Calculated properties

* hafnium-doped cubic-phase SrTiO3 (Pm-3m) (Hf on 3.7% of Ti sites, 6.2×10²⁰ Hf atoms per cm³), periodic neutral impurities, r2SCAN lattice of the undoped host, spin-orbit coupling neglected: r²SCAN (remark: not checked against measurements; forms that distort the whole host were lower) shift on doping of the lowest level into which the conduction band edge splits 0.020 eV, spectral weight of the lowest level into which the conduction band edge splits 89 %, shift on doping of the second-lowest level into which the conduction band edge splits 0.233 eV, spectral weight of the second-lowest level into which the conduction band edge splits 10 %
* 3C-SiC (F-43m) containing 3.0×10²¹ cm⁻³ of substitutional Tl_C (6.25% of the C sublattice), periodic neutral impurities, r2SCAN lattice of the undoped host, spin-orbit coupling neglected: LAK on r2SCAN geometries (remark: not checked against measurements; its carriers are neither clearly free nor bound; the conduction band edge is ill-defined) shift on doping of the lowest level into which the conduction band edge splits (minority spin) -1.096 eV, spectral weight of the lowest level into which the conduction band edge splits (minority spin) 28 %, shift on doping of the second-lowest level into which the conduction band edge splits (minority spin) 0.421 eV, spectral weight of the second-lowest level into which the conduction band edge splits (minority spin) 61 %
* 2H-WSe2 (P63/mmc) with a substitutional Br_Se density of 6.7×10²⁰ cm⁻³ (2.08% of the Se sublattice), bulk layered material, ordered neutral dopants, lattice constants fixed at pristine r2SCAN+rVV10 values, SOC neglected: LAK on r2SCAN+rVV10 geometries (remark: not checked against measurements) shift on doping of the lowest level into which the conduction band edge splits (majority spin) -0.166 eV, spectral weight of the lowest level into which the conduction band edge splits (majority spin) 40 %, shift on doping of the second-lowest level into which the conduction band edge splits (majority spin) -0.029 eV, spectral weight of the second-lowest level into which the conduction band edge splits (majority spin) 44 %, shift on doping of the third-lowest level into which the conduction band edge splits (majority spin) 0.048 eV, spectral weight of the third-lowest level into which the conduction band edge splits (majority spin) 10 %
* 2H-WSe2 (P63/mmc) with a substitutional C_Se density of 6.7×10²⁰ cm⁻³ (2.08% of the Se sublattice), bulk layered material, ordered neutral dopants, lattice constants fixed at pristine r2SCAN+rVV10 values, SOC neglected: LAK on r2SCAN+rVV10 geometries (remark: not checked against measurements) shift on doping of the lowest level into which the conduction band edge splits -0.604 eV, spectral weight of the lowest level into which the conduction band edge splits 7 %, shift on doping of the second-lowest level into which the conduction band edge splits 0.036 eV, spectral weight of the second-lowest level into which the conduction band edge splits 67 %, shift on doping of the third-lowest level into which the conduction band edge splits 0.124 eV, spectral weight of the third-lowest level into which the conduction band edge splits 13 %